[HSE] C4H14Br2N2NiO6 (#14): calculated energy band gap = 5.91 eV